First-principles data

optB88-vdW gives a N dopant on a S site (N_S) (site 6 of 8) in TaZrHf₂S₈ (Cm, No. 8) (1-in-16 replacement) (remark: doubtful: it includes the strain energy of another functional's geometry) a substitution energy E_sub of 0.27 eV.
optB88-vdW predicts that an In dopant on an Y site (In_Y) in fergusonite NbYO₄ (1-in-4 replacement) (remark: doubtful: it includes the strain energy of another functional's geometry) has a substitution energy E_sub of 6.52 eV.
DFT (PBEsol) gives a Ge dopant on a Ga site (Ge_Ga) in Al₃GaIn₂As₆ (P1, No. 1) (1-in-4 replacement) (remark: doubtful) a substitution energy E_sub of 1.18 eV.
r2SCAN meta-GGA gives Sb substituting for Sn (site 2 of 2) in TaPd12Sn3 (P4/mmm) (1 in 6) a substitution energy E_sub of 0.63 eV.
r2SCAN meta-GGA gives a Pb dopant on a Cu site (Pb_Cu) in ordered CuGa₀.₅Al₀.₅Te₂ (I-42m, No. 121) (1-in-8 replacement) (remark: doubtful) a substitution energy E_sub of 1.39 eV.
r2SCAN meta-GGA predicts that Te substituting for P (next to 4 Al) in GaAl5N3P3 (P3m1) (1 in 12) (remark: doubtful) has a substitution energy E_sub of 2.09 eV.
DFT (PBEsol) gives a Cu dopant on a Ga site (Cu_Ga) in ordered BaGa₀.₅Al₀.₅ (R3m, No. 160) (1-in-7 replacement) a substitution energy E_sub of 1.07 eV.
PET-MAD-S 1.6 (machine-learned potential) predicts that a Ta dopant on a Nb site (Ta_Nb) (4-fold site) in Nb₅SrO₈ (P4/m, No. 83) (1-in-10 replacement) has a substitution energy E_sub of -0.01 eV.
DFT (PBEsol) gives a Co dopant on a Mn site (Co_Mn) in Al₁₂Mn (Im-3, No. 204) (1-in-4 replacement) a substitution energy E_sub of 0.12 eV.
r2SCAN+rVV10 predicts that a Mn dopant on a Rh site (Mn_Rh) (site 1 of 2) in Rh₃Ir (I4/mmm, No. 139) (1-in-24 replacement) (remark: doubtful) has a substitution energy E_sub of -0.91 eV.
r2SCAN+D3(BJ)-ATM predicts that Cl substituting for O (next to 3 Lu) in La2LuScO6 (P-6m2) (1 in 24) (remark: doubtful: the cell, or its vacuum, may be too small for this result) has a substitution energy E_sub of 3.43 eV.
HSE06 hybrid DFT predicts that an In dopant on a Hg site (In_Hg) in ZnHgMgSe₃ (P3m1, No. 156) (1-in-4 replacement) (remark: doubtful: it includes the strain energy of another functional's geometry) has a substitution energy E_sub of 0.25 eV.
DFT (PBEsol) predicts that a Sn dopant on an In site (Sn_In) (site 2 of 3) in In₆Cu₆La (C2/m, No. 12) (1-in-12 replacement) has a substitution energy E_sub of 0.08 eV.
r2SCAN+D3(BJ) predicts that a Cl dopant on an I site (Cl_I) (next to 3 Mg) in VMg₂I₆ (P-1, No. 2) (1-in-24 replacement) has a substitution energy E_sub of -0.93 eV.
MACE-MPA-0 (machine-learned potential) predicts that a Bi dopant on a Co site (Bi_Co) in Sn₂Co (I4/mcm, No. 140) (1-in-8 replacement) has a substitution energy E_sub of 2.34 eV.
r2SCAN+rVV10 gives Ru substituting for Ir in VIr3 (Pm-3m) (1 in 24) a substitution energy E_sub of 0.38 eV.